First-principles data

RbSbSe₂ (C2/c, monoclinic) by HSE06 hybrid DFT => computed energy gap 2.03 eV
Pm₂TlTe (Cmcm, orthorhombic) by HSE06 hybrid DFT (remark: 4f levels left out) => computed energy gap 0.00 eV
Sr₃Ga₂O₆ (I4/mmm, tetragonal), start: r²SCAN by GW (G₀W₀@r2SCAN) => computed energy gap 3.43 eV
Cu₂HgSiSeS₃ (Pmn2₁, orthorhombic) by HSE06 hybrid DFT => computed energy gap 1.50 eV